Computed values

## Ta at the fcc Cu Σ13 (320)[001] symmetric tilt boundary, 1 solute atom per 0.69 nm²
RPBE results
remark: the same calculation in r2SCAN missed its lab check
minimum segregation energy over all sites, relative to a substitutional site in bulk Cu (negative if bound): -0.59 eV

## Ag-segregated Cu(111)/W(110) coincidence interface, on the Cu site 3.1 Å from the interface, 1 solute atom per 1.11 nm², 10:8 surface cell match, 5.3° rotation, W strained by -0.3% and -2.3%
DFT (r2SCAN) results
remark: not checked against measurements; an idealized interface, with no sites tried inside the W
segregation energy from substitutional solution in bulk copper (negative when the solute is bound): -0.07 eV

## W at the coincidence interface between Cu(111) and bilayer graphene, one solute atom per 0.66 nm², matched at 12:13 surface cells, rotated by 16.1°, graphene strained by -1.5% and -1.5%
r²SCAN+rVV10 results
remark: not checked against measurements; an idealized interface, with no sites tried inside the graphene
minimum segregation energy over all sites, relative to a substitutional site in bulk Cu (negative if bound): 0.02 eV

## Mo at the Cu(111)/TiN(111) coincidence interface with N-terminated TiN, solute replacing the most open Cu atom, one per 0.66 nm², 4:3 surface-cell coincidence, 30° rotation, strain on TiN -2.4% and -2.4%
DFT (r2SCAN) results
remark: not checked against measurements; an idealized interface, with no sites tried inside the TiN; the two sides sheared, so it depends on the coverage
segregation energy from substitutional solution in bulk copper (negative when the solute is bound): -0.03 eV

## interfacial F in the Cu(111)/TaN(111) coincidence cell (rocksalt TaN terminated by Ta), interfacial solute density of one atom per 0.72 nm², 13:9 surface cells in coincidence at 13.9°, TaN side strained by -2.3% and -2.3%
DFT (PBEsol) results
remark: not checked against measurements; an idealized interface, with no sites tried inside the TaN; the partner has distorted
minimum segregation energy over all sites, relative to a substitutional site in bulk Cu (negative if bound): -1.41 eV

## Rh-segregated Cu(111)/Ru(0001) coincidence interface, Γ = 1/0.72 atoms/nm², 13:12 interface supercell, twisted by 16.1°, Ru lattice strained -2.7% and -2.7%
DFT (r2SCAN) results
remark: not checked against measurements; an idealized interface, with no sites tried inside the Ru
minimum segregation energy over all sites, relative to a substitutional site in bulk Cu (negative if bound): -0.05 eV

## Ru segregant at the O-terminated Cu(111)/α-Al2O3(0001) coincidence interface, solute replacing the most open Cu atom, one per 0.72 nm², 13:4 surface-cell coincidence, 13.9° rotation, strain on Al2O3 -4.2% and -4.2%
DFT (r2SCAN) results
remark: not checked against measurements; an idealized interface, with no sites tried inside the Al2O3; the host has moments that may be an artifact
segregation energy from substitutional solution in bulk copper (negative when the solute is bound): 0.13 eV

## indium segregated at the Cu(111)∥Al-terminated wz-AlN(0001) coincidence interface, interfacial solute density of one atom per 0.72 nm², 13:9 surface cells in coincidence at 13.9°, AlN side strained by -2.2% and -2.2%
RPBE results
remark: not checked against measurements; an idealized interface, with no sites tried inside the AlN
minimum segregation energy over all sites, relative to a substitutional site in bulk Cu (negative if bound): -0.23 eV